| crystal | symmetry | system | theory | result |
|---|---|---|---|---|
| monoclinic Cu1 La1 Se3 Sr1 | P2₁/m, no. 11 | - | HISS+SOC | calculated E_gap 1.8 eV |
| monoclinic Mo1 S12 W1 Y5 | C2, no. 5 | - | MVS | near-E_F spin polarization 79.94 %; largest atomic spin magnetic moment 0.866 μ_B |
| TiAg2 | P6/mmm | (10-11) surface, 4.5 Å film | PBEsol | electron work function 4.3 eV |
| tetragonal Ir1 Pt12 Rh2 | I4/m, no. 87 | - | vdW-DF2 | E_f 0.0 eV per atom |
| monoclinic As1 Ba1 Sb1(0 1 0) slab | P2₁/m, no. 11 | 10.7 Å film | r²SCAN | E_surf 0.5 J/m2 |
| Ru3PtGeSi3 | P4mm | (110) surface, 10.6 Å film | PBEsol | E_surf 1.1 J/m2 |
| Ge15Si | Fmm2 | Ga substituting for Ge (site 4 of 5), 1 in 30 | PBEsol | energy of substitution 0.2 eV |
| tetragonal Hg2 Mg1 Mn1 Te4 | P4̄m2, no. 115 | - | r²SCAN+rVV10 | magnetization M 0.6 μ_B/atom |